First-principles data

pristine Al(111), O atom (in CH2O; bonded to C, and to 2 Al of the surface) of the adsorbed product of the step OMe* → H2C=O* + H* (earlier: OMe is adsorbed alone), adsorbed at a surface density of 0.91 × 10¹⁴ per cm² | r2SCAN on r2SCAN+rVV10 geometries (remark: the product may have lower forms) | net Bader charge of the oxygen atom in the ground state -1.48 e | Bader charge on core-ionised O, counting the hole's positive charge -0.92 e | Bader electrons gained by the adsorbate upon core-hole creation (overestimates the charge transfer) 0.39
fluorinated ZnO(101̄0) surface of wurtzite, 11.9 F per nm², surface O atom (bonded to 3 Zn; 2.7 Å below the adsorbate-free surface's top heavy atom) beside intact adsorbed EtSH, adsorbed at a surface density of 0.75 × 10¹⁴ per cm² | r2SCAN on r2SCAN+rVV10 geometries (remark: the surface is metastable, as it has a lower form; a bond of the surface opens) | net Bader charge of the oxygen atom in the ground state -1.24 e | Bader charge on core-ionised O, counting the hole's positive charge -0.77 e
clean anatase TiO₂(101), surface O atom (bonded to O and 2 Ti; 1.8 Å below the adsorbate-free surface's top heavy atom; one of 2 alike) beside reacted XeF2 (split into Xe (with no bond to the surface) and 2 × F (on Ti)), adsorbed at a surface density of 0.86 × 10¹⁴ per cm² | r2SCAN on r2SCAN+rVV10 geometries (remark: other products may be lower) | net Bader charge of the oxygen atom in the ground state -0.67 e | initial-state O 1s CLS range over like atoms (max − min) 0.27 eV
monoclinic ZrO2 (space group P21/c), Ga on Zr's site next to interstitial F, charge 0, on the O site with 3 Zr at 2.05 to 2.16 Å, atom: O with 1 Ga at 2.00 Å and 3 Zr at 2.23 to 2.36 Å, 2.0 Å from the defect | DFT-r2SCAN | net Bader charge on O in the ground state -1.35 e | shift in the QTAIM atomic charge of O from its value in the defect-free crystal 0.01 e
rhombohedral LaAlO3 (space group R-3c), Mg on Al's site next to Sr on La's site, charge 0 | DFT-r2SCAN | Bader charge of one O atom 3.4 Å from the defect center -0.83 e | Bader charge of one O atom 4.1 Å from the defect center -1.57 e | Bader charge of one O atom 4.2 Å from the defect center -1.56 e | Bader charge of one O atom 4.3 Å from the defect center -1.56 e | Bader charge of one O atom 5.0 Å from the defect center -1.57 e
(101) surface of α-cristobalite SiO₂ bearing 2.4 trimethylsiloxy and 2.4 OH groups per square nanometer, O atom (in COS; bonded to C, and to Si of the surface; accepting an H bond from O) of reacted COS (turned into C2H3OS (with CH3 from the slab, on Si)), adsorbed at a surface density of 0.61 × 10¹⁴ per cm² | r2SCAN on r2SCAN+rVV10 geometries (remark: one of several forms of this termination; other products may be lower) | net Bader charge of the oxygen atom in the ground state -1.38 e | Bader charge on core-ionised O, counting the hole's positive charge -0.81 e | Bader electrons gained by the adsorbate upon core-hole creation (overestimates the charge transfer) 0.33
rutile GeO₂ (space group P4₂/mnm), (Hᵢ–Ga_Ge) defect complex, charge 0, atom: O with 1 H at 0.99 Å, 2 Ge at 1.98 to 2.01 Å and 1 Ga at 2.06 Å, 1.0 Å from the defect | DFT-r2SCAN | net Bader charge on O in the ground state -1.30 e | shift in the QTAIM atomic charge of O from its value in the defect-free crystal -0.01 e
hydroxylated hexagonal La2O3(0001), with 10.0 OH per nm², surface O atom (bonded to H and 2 La, and to Hf of the adsorbate; donating an H bond to O; 0.1 Å above the adsorbate-free surface's top heavy atom) beside the adsorbed product of the step O-H* + Hf(NEtMe)4 → O-Hf(NEtMe)3* + HNEtMe, coverage 0.83 per nm² | r2SCAN on r2SCAN+rVV10 geometries (remark: one of several forms of this termination; the surface is metastable, as it has a lower form; the product may have lower forms; a little less sure, as it converged slowly) | Bader charge on core-ionised O, counting the hole's positive charge -0.88 e
bare monoclinic-phase HfO₂ (001) substrate, surface O atom (bonded to Hf, and to O of the adsorbate; 0.1 Å below the adsorbate-free surface's top heavy atom) beside intact adsorbed RuO4, adsorbed at a surface density of 0.95 × 10¹⁴ per cm² | r2SCAN on r2SCAN+rVV10 geometries (remark: the surface is metastable, as it has a lower form; a bond of the surface opens; less sure, as electrons probably drifted into a level that the hole pulls down) | Bader charge on core-ionised O, counting the hole's positive charge -0.35 e
amorphous Ta₂O₅ with 4.7 OH groups/nm², O atom (bonded to H and C; donating an H bond to O) of intact adsorbed acetic acid, adsorbed at a surface density of 0.79 × 10¹⁴ per cm² | r2SCAN on r2SCAN+rVV10 geometries (remark: one small patch, and a learned potential made the glass; the surface is metastable, as it has a lower form; at best metastable, as a reacted form is lower) | net Bader charge of the oxygen atom in the ground state -1.21 e | Bader charge on core-ionised O, counting the hole's positive charge -0.84 e | Bader electrons gained by the adsorbate upon core-hole creation (overestimates the charge transfer) 0.16
Ru(0001), with a quarter layer of O in hcp hollows (2×2), surface O atom (bonded to 3 Ru, and to Nb of the adsorbate; 0.1 Å above the adsorbate-free surface's top heavy atom) beside intact adsorbed NbCl5, coverage 0.99 per nm² | r2SCAN on r2SCAN+rVV10 geometries | net Bader charge of the oxygen atom in the ground state -1.01 e | Bader charge on core-ionised O, counting the hole's positive charge -0.72 e
clean α-Al₂O₃(11̄02) slab, O atom (bonded to H and C, and to Al of the surface) of intact adsorbed acetic acid, adsorbed at a surface density of 0.82 × 10¹⁴ per cm² | r2SCAN on r2SCAN+rVV10 geometries (remark: at best metastable, as a reacted form is lower) | net Bader charge of the oxygen atom in the ground state -1.23 e | Bader charge on core-ionised O, counting the hole's positive charge -0.94 e | Bader electrons gained by the adsorbate upon core-hole creation (overestimates the charge transfer) 0.23
W(110) with one threefold-site O atom per two top-layer W atoms (2×1 periodicity), surface O atom (bonded to 2 W, and to Mo of the adsorbate; 0.4 Å above the adsorbate-free surface's top heavy atom) beside reacted MoF6 (split into F5Mo (on O and W) and F (on W)), adsorbed at a surface density of 0.88 × 10¹⁴ per cm² | r2SCAN on r2SCAN+rVV10 geometries (remark: other products may be lower) | net Bader charge of the oxygen atom in the ground state -1.12 e | Bader charge on core-ionised O, counting the hole's positive charge -0.77 e
β-Ga2O3 (space group C2/m), C on O's site next to Ti on Ga's site, charge +1, on the O site with 3 Ga at 1.84 to 1.94 Å and the Ga site with 6 O at 1.94 to 2.07 Å, atom: O with 2 Ga at 1.86 to 2.01 Å and 1 Ti at 1.90 Å, 1.9 Å from the defect | DFT-r2SCAN | net Bader charge on O in the ground state -1.26 e | shift in the QTAIM atomic charge of O from its value in the defect-free crystal 0.04 e
bare zinc-blende ZnS(110), O atom (bonded to C, and to Zn of the surface) of intact adsorbed acetic acid, adsorbed at a surface density of 0.82 × 10¹⁴ per cm² | r2SCAN on r2SCAN+rVV10 geometries | net Bader charge of the oxygen atom in the ground state -1.25 e | Bader charge on core-ionised O, counting the hole's positive charge -0.73 e | Bader electrons gained by the adsorbate upon core-hole creation (overestimates the charge transfer) 0.16
O-terminated TiN(111) (1 ML of O on the sites of the next N layer, with H on one third of the O atoms), surface O atom (bonded to 3 Ti, and to Zn of the adsorbate; 0.1 Å below the adsorbate-free surface's top heavy atom; one of 3 alike) beside the adsorbed product of the step O-H* + ZnEt2 → O-ZnEt* + C2H6, adsorbed at a surface density of 1.08 × 10¹⁴ per cm² | r2SCAN on r2SCAN+rVV10 geometries (remark: an idealized termination; the product may have lower forms) | net Bader charge of the oxygen atom in the ground state -1.27 e | Bader charge on core-ionised O, counting the hole's positive charge -0.83 e | initial-state O 1s CLS range over like atoms (max − min) 0.16 eV
Mo(110)/monoclinic HfO₂(010)/Mo(110) stack, added O atom (bonded to 2 Hf at 2.10 to 2.29 Å and 3 Mo at 2.19 to 2.27 Å; 1.5 Å outside the electrode's outer plane) at interstitial O (1.5 Å outside the electrode's outer plane) in a stack | DFT-r2SCAN (remark: one small model of the interface) | ground-state net Bader charge on the oxygen atom -1.35 e
a-SiO₂ between two Ru(0001) contacts (1.1 extra O/nm²), O atom (bonded to 1 Si at 1.66 Å, 1 Al at 1.88 Å and 1 Ru at 2.20 Å; bonded to the added Al; 1.6 Å into the amorphous SiO2 from the electrode's outer plane) at Al on Ru's site (in the electrode's outer plane) in a stack | DFT-r2SCAN (remark: one small model of the interface) | ground-state net Bader charge on the oxygen atom -1.60 e | number of electrons gained by the core-ionized atom in bands within ~1 eV of EF -0.03
amorphous HfO2 and amorphous SiO2 between TiN(001) electrodes with 1.7 more O per nm², O atom (bonded to 3 Hf at 1.98 to 2.45 Å; 2.7 Å from the defect's centre; 2.6 Å into the amorphous HfO2 from the electrode's outer plane) at a Ti vacancy (in the electrode's outer plane against the amorphous HfO2) in a stack | DFT-r2SCAN (remark: one small model of the interface; the stack has a lower, rebuilt form) | ground-state net Bader charge on the oxygen atom -1.31 e | number of electrons gained by the core-ionized atom in bands within ~1 eV of EF 0.00
hydroxylated bixbyite In₂O₃(111) surface with 3.4 bridging OH groups per nm², O atom (in CHO2; bonded to C, and to In of the surface; one of 2 alike) of the adsorbed product of the step OH* + HCOOH → O2CH* + H2O, adsorbed at a surface density of 0.56 × 10¹⁴ per cm² | r2SCAN on r2SCAN+rVV10 geometries (remark: the product may have lower forms) | net Bader charge of the oxygen atom in the ground state -1.24 e | Bader charge on core-ionised O, counting the hole's positive charge -0.72 e | Bader electrons gained by the adsorbate upon core-hole creation (overestimates the charge transfer) 0.20 | initial-state O 1s CLS range over like atoms (max − min) 0.09 eV
hydroxylated rutile SnO₂(110) with terminal OH groups at 4.7 per nm² and bridging OH groups at 4.7 per nm², surface O atom (bonded to H and Sn, and to Ga of the adsorbate; donating an H bond to O; 0.1 Å above the adsorbate-free surface's top heavy atom) beside the adsorbed product of the step O-H* + GaMe3 → O-GaMe2* + CH4, adsorbed at a surface density of 0.78 × 10¹⁴ per cm² | r2SCAN on r2SCAN+rVV10 geometries (remark: the product may have lower forms) | net Bader charge of the oxygen atom in the ground state -1.28 e | Bader charge on core-ionised O, counting the hole's positive charge -0.81 e
AlN(101̄0) fully covered with Al-OH and N-H groups (one OH per top Al, one H per top N), surface O atom (bonded to 2 H and Al; donating an H bond to Br, donating an H bond to O; 0.1 Å above the adsorbate-free surface's top heavy atom) beside reacted HBr (split into Br (with no bond to the surface) and H (on O)), adsorbed at a surface density of 1.08 × 10¹⁴ per cm² | r2SCAN on r2SCAN+rVV10 geometries (remark: the surface is metastable, as it has a lower form; other products may be lower) | net Bader charge of the oxygen atom in the ground state -1.47 e | Bader charge on core-ionised O, counting the hole's positive charge -0.89 e
H-terminated Ge(100)-(2×1) (one H per dimer atom), O atom (in HO3Ru; bonded to Ru, and to Ge of the surface) of reacted RuO4 (split into GeHO3Ru (with GeH from the slab, on Ge) and O (on Ge)), adsorbed at a surface density of 0.78 × 10¹⁴ per cm² | r2SCAN on r2SCAN+rVV10 geometries (remark: other products may be lower) | net Bader charge of the oxygen atom in the ground state -1.00 e
fluorinated bixbyite Y2O3(111), with 3.1 bridging F per nm², O atom (in C5H7O2; bonded to C, and to Y of the surface) of reacted acetylacetone (enol) (split into C5H7O2 (on Y) and H (on O)), coverage 0.52 per nm² | r2SCAN on r2SCAN+rVV10 geometries (remark: other products may be lower) | net Bader charge of the oxygen atom in the ground state -1.27 e | Bader charge on core-ionised O, counting the hole's positive charge -0.75 e | Bader electrons gained by the adsorbate upon core-hole creation (overestimates the charge transfer) 0.15